Q: What does r²SCAN give for Pa<sub>2</sub>SnO<sub>6</sub> (C2/c, No. 15)?
A: The net moment is 0.00 μB per atom.